First-principles data

crystal & symmetry & case & measured & method & remark & result \\
\hline
MnFeB$_{8}$ & P2/m, #10 & - & - & PBEsol+DMFT & - & calculated band gap 0.0 eV \\
Ga2TeS4 & C2/m & - & - & r²SCAN+D3(BJ) & - & CBM effective mass 0.40 m0 \\
Al$_{3}$GaP$_{3}$Sb & Amm2, #38 & - & - & hybrid DFT (HSE06) & - & D$_{calc}$ 3.376 g cm⁻³; average distance from each atom to its closest neighbor 2.407 Å; lattice constant a 3.988 Å; length of lattice vector b 7.990 Å; c-axis length 11.28 Å; average nearest-neighbor distance around Al (CN = 4) 2.443 Å \\
Al$_{4}$N$_{3}$P & P3m1, #156 & neutral P-on-Al antisite defect (site 4 of 4), vs. pure elements, 32 atoms/cell & - & optB88-vdW & doubtful: it includes the strain energy of another functional's geometry & E$_{f}$ 0.8 eV \\
CaAuZn$_{2}$ & Cmcm, #63 & (010)-oriented surface, d$_{slab}$ = 9.9 Å & - & hybrid DFT (HSE06) & - & calculated band gap 0.0 eV \\
BaBi4O6Cl2 & I4/mmm & neutral O vacancy (next to 2 Bi), 26-atom cell & - & HSE03 & - & near-Fermi-level density of states (DOS, window half-width ≈ 0.4 eV) 0.087 states/eV per atom \\
SnGeSe$_{2}$ & P2$_{1}$/m, #11 & two-dimensional crystal, 2-layer slab & - & optB86b-vdW & - & VBM depth below vacuum 4.8 eV \\
RuRh$_{5}$Pd$_{2}$ & I4/mmm, #139 & neutral vacancy on the Rh sublattice (next to 8 Rh and 4 Ru), 32-atom host supercell & - & DFT (PBEsol) & - & near-Fermi-level density of states (DOS, window half-width ≈ 0.4 eV) 1.373 states/eV per atom \\
CoV$_{2}$S$_{4}$ & C2/m, #12 & - & - & DFT (r2SCAN) & - & bulk elastic modulus 117 GPa \\
BaFeS$_{2}$O$_{8}$ & P$\bar{3}$, #147 & neutral vacancy on the O sublattice (3-fold site), vs. pure elements, 36 atoms/cell & - & hybrid DFT (HSE06) & - & E$_{f}$ 2.8 eV \\
NbPd14Ag & P4/mmm & - & - & DFT-LDA & - & near-Fermi-level density of states (DOS, window half-width ≈ 0.4 eV) 1.143 states/eV per atom \\
V5Au & Cmmm & neutral Au vacancy, 24-atom cell, Au-rich & - & DFT (r2SCAN) & - & E$_{f}$ 2.5 eV \\
Cd2Zn3O5 & R-3m & Mg substituting for Zn (site 1 of 2), 1 in 12 & - & DFT (r2SCAN) & - & substitution energy E$_{sub}$ -2.8 eV \\
sodium ferrite & Pc, #7 & substitutional Cl impurity at the O site (site 2 of 2), sublattice concentration 1/16 & - & DFT (PBEsol) & doubtful & substitution energy E$_{sub}$ 1.9 eV \\
tungsten ditelluride & Pmn2$_{1}$, #31 & two-dimensional crystal, number of layers: 1 & - & rVV10 & - & near-Fermi-level density of states (DOS, window half-width ≈ 0.2 eV) 0.170 states/eV per atom \\
Mo$_{2}$N$_{3}$ & Cm, #8 & neutral C interstitial, 30-atom host supercell & - & DFT (PBEsol) & - & cell spin magnetic moment 0.002 Bohr magnetons; maximum local spin moment 0.001 Bohr magnetons \\
RbAg$_{3}$Te$_{2}$ & C2/m, #12 & (110)-oriented surface, d$_{slab}$ = 13.0 Å & - & rev-vdW-DF2 & - & VBM depth below vacuum 4.1 eV \\
Sr2P & R-3m & (11-20) surface, 6.7 Å film & - & r²SCAN+rVV10 & - & near-Fermi-level density of states (DOS, window half-width ≈ 0.2 eV) 0.574 states/eV per atom \\
CaFe$_{2}$SiP & I4mm, #107 & - & - & PET-OMat-S (machine-learned potential) & - & lowest zone-centre optic mode frequency (negative when imaginary) 199.5 cm^-1 \\
Fe$_{3}$Pt$_{2}$Ni & P4/mmm, #123 & (110)-oriented surface, d$_{slab}$ = 3.7 Å & - & DFT (r2SCAN) & - & work function φ 4.9 eV \\
ZrTi$_{2}$Fe$_{3}$ & P4/mmm, #123 & (110)-oriented surface, d$_{slab}$ = 8.4 Å & - & PBEsol+DMFT & - & largest lasting magnetic moment of any d shell in the paramagnetic regime 0.585 Bohr magnetons; highest instantaneous on-site magnetic moment of the d electrons 1.855 Bohr magnetons; quasiparticle mass renormalization 1.458 \\
cobalt phosphoselenide & P2$_{1}$3, #198 & neutral vacancy on the Se sublattice, vs. pure elements, 48 atoms/cell & - & PET-OMat-S (machine-learned potential) & - & E$_{f}$ 2.9 eV \\
HfV3C4 & R-3m & - & - & DFT (PBEsol) & - & calculated band gap 0.0 eV \\
La5Ru2Zn & Fmmm & neutral Ru vacancy, 32-atom cell, from the pure elements & - & hybrid DFT (HSE06) & doubtful: it includes the strain energy of another functional's geometry & E$_{f}$ 1.1 eV \\
chalcopyrite silver gallium sulfide & I$\bar{4}$2d, #122 & substitutional Cr impurity at the Ag site, sublattice concentration 1/8 & undoped AgGaS2 (I-42d): band gap 2.7 eV & DFT-LDA & - & calculated maximum bandgap in the neighbourhood of the Fermi energy 0.422 eV; calculated energy gap between occupied and unoccupied states 0.000 eV \\
La6IrO12 & R-3 & neutral La interstitial, 38-atom cell & - & DFT-LDA & - & calculated maximum bandgap in the neighbourhood of the Fermi energy 2.211 eV; calculated energy gap between occupied and unoccupied states 0.000 eV \\
NaCoF$_{3}$ & Pnma, #62 & (001)-oriented surface, d$_{slab}$ = 10.7 Å & - & HISS & not the ground state & maximum local spin moment 2.758 Bohr magnetons \\
Hf3Ta2NbC6 & P-1 & neutral Ta vacancy, 24-atom cell & - & hybrid DFT (HSE06) & - & near-Fermi-level density of states (DOS, window half-width ≈ 0.4 eV) 0.172 states/eV per atom \\
Sc4HfN5 & Immm & - & - & PET-OMAD-S (machine-learned potential) & without LO-TO splitting & highest optical phonon frequency at Γ 581 cm^-1 \\
MgCd$_{2}$Zn$_{4}$S$_{7}$ & Cm, #8 & neutral vacancy on the S sublattice (site 3 of 7), vs. pure elements, 28 atoms/cell & - & WC & doubtful: it includes the strain energy of another functional's geometry & E$_{f}$ 3.6 eV \\
Ti10Ga6C & P-31m & Ta substituting for Ti (site 1 of 3), 3.33% Ta & - & r²SCAN+SOC & - & near-Fermi-level density of states (DOS, window half-width ≈ 0.4 eV) 0.822 states/eV per atom \\
Cr2TiO4 & C2/c & Nb substituting for Ti, 1 in 4 & - & DFT (r2SCAN) & - & lattice constant a 8.137 Å; length of lattice vector b 8.009 Å; c-axis length 6.854 Å; average distance from the dopant site to its 4 nearest neighbors 1.916 Å; relative variation of the volume per atom 2.407 % \\